Calculated properties

[r2SCAN+rVV10] amorphous Ga46Sn44Zn10 oxide (remark: a learned potential made the glass): ⟨Z*⟩ of Ga = 3.05 e, ⟨Z*⟩ of O = -2.05 e, ⟨Z*⟩ of Sn = 4.09 e, ⟨Z*⟩ of Zn = 2.22 e
[r2SCAN+rVV10] amorphous Si71P18Y11 oxide (remark: a learned potential made the glass): ⟨Z*⟩ of O = -1.65 e, ⟨Z*⟩ of P = 3.54 e, ⟨Z*⟩ of Si = 3.28 e, ⟨Z*⟩ of Y = 3.53 e
[r2SCAN+rVV10] amorphous Hf71Ti29 oxide (remark: a learned potential made the glass): ⟨Z*⟩ of Hf = 5.13 e, ⟨Z*⟩ of O = -2.51 e, ⟨Z*⟩ of Ti = 4.79 e
[r2SCAN+rVV10] melt-quenched amorphous Ge13Sb17Te59Se11 (remark: a learned potential made the glass): ⟨Z*⟩ of Ge = 2.43 e, ⟨Z*⟩ of Sb = 3.53 e, ⟨Z*⟩ of Se = -2.34 e, ⟨Z*⟩ of Te = -1.17 e
[r2SCAN+rVV10] melt-quenched amorphous Ge10P5Te7Se78 (remark: a learned potential made the glass): ⟨Z*⟩ of Ge = 2.41 e, ⟨Z*⟩ of P = 1.73 e, ⟨Z*⟩ of Se = -0.52 e, ⟨Z*⟩ of Te = 1.13 e
[r2SCAN+rVV10] melt-quenched amorphous (Al2O3)0.277(K2O)0.182(CaO)0.307(SiO2)0.234 (remark: a learned potential made the glass): ⟨Z*⟩ of Al = 2.44 e, ⟨Z*⟩ of Ca = 2.24 e, ⟨Z*⟩ of K = 1.17 e, ⟨Z*⟩ of O = -1.76 e, ⟨Z*⟩ of Si = 2.92 e
[r2SCAN+rVV10] amorphous Si78Zr22 oxide (remark: a learned potential made the glass): ⟨Z*⟩ of O = -1.78 e, ⟨Z*⟩ of Si = 3.35 e, ⟨Z*⟩ of Zr = 4.30 e
[r2SCAN+rVV10] melt-quenched amorphous (SiO2)0.701(B2O3)0.26(Li2O)0.039 (remark: a learned potential made the glass): ⟨Z*⟩ of B = 2.26 e, ⟨Z*⟩ of Li = 1.07 e, ⟨Z*⟩ of O = -1.59 e, ⟨Z*⟩ of Si = 3.24 e
[r2SCAN+rVV10] melt-quenched amorphous As29S71 (remark: a learned potential made the glass): ⟨Z*⟩ of As = 1.85 e, ⟨Z*⟩ of S = -0.75 e
[r2SCAN+rVV10] melt-quenched amorphous Ge25S75 (at.%) (remark: a learned potential made the glass): ⟨Z*⟩ of Ge = 2.45 e, ⟨Z*⟩ of S = -0.82 e
[r2SCAN+rVV10] melt-quenched amorphous (SiO2)0.75(B2O3)0.25 (remark: a learned potential made the glass): ⟨Z*⟩ of B = 2.22 e, ⟨Z*⟩ of O = -1.56 e, ⟨Z*⟩ of Si = 3.22 e
[r2SCAN+rVV10] amorphous Si67N23H10 at 2.348 g/cm³ (remark: a learned potential made the glass): ⟨Z*⟩ of H = -0.57 e, ⟨Z*⟩ of N = -3.23 e, ⟨Z*⟩ of Si = 1.19 e
[r2SCAN+rVV10] melt-quenched amorphous (SnO2)0.52(ZnO)0.48 (remark: a learned potential made the glass): ⟨Z*⟩ of O = -2.06 e, ⟨Z*⟩ of Sn = 3.99 e, ⟨Z*⟩ of Zn = 2.20 e
[r2SCAN+rVV10] melt-quenched amorphous (In2O3)0.55(WO3)0.248(ZnO)0.202 (remark: a learned potential made the glass): ⟨Z*⟩ of In = 3.38 e, ⟨Z*⟩ of O = -2.19 e, ⟨Z*⟩ of W = 6.15 e, ⟨Z*⟩ of Zn = 2.19 e
[r2SCAN+rVV10] melt-quenched amorphous Ge20Te72Se8 (remark: a learned potential made the glass): ⟨Z*⟩ of Ge = 2.23 e, ⟨Z*⟩ of Se = -1.81 e, ⟨Z*⟩ of Te = -0.41 e
[r2SCAN+rVV10] melt-quenched amorphous (ZnO)0.71(In2O3)0.155(Ga2O3)0.135 (remark: a learned potential made the glass): ⟨Z*⟩ of Ga = 2.84 e, ⟨Z*⟩ of In = 3.17 e, ⟨Z*⟩ of O = -2.05 e, ⟨Z*⟩ of Zn = 2.11 e
[r2SCAN+rVV10] melt-quenched amorphous (HfO2)0.648(La2O3)0.117(SiO2)0.235 (remark: a learned potential made the glass): ⟨Z*⟩ of Hf = 4.80 e, ⟨Z*⟩ of La = 4.23 e, ⟨Z*⟩ of O = -2.34 e, ⟨Z*⟩ of Si = 3.45 e
[r2SCAN+rVV10] melt-quenched amorphous Al0.5Hf0.39Sc0.11O0.727N0.645 (remark: a learned potential made the glass): ⟨Z*⟩ of Al = 2.80 e, ⟨Z*⟩ of Hf = 4.48 e, ⟨Z*⟩ of N = -2.84 e, ⟨Z*⟩ of O = -2.36 e, ⟨Z*⟩ of Sc = 3.64 e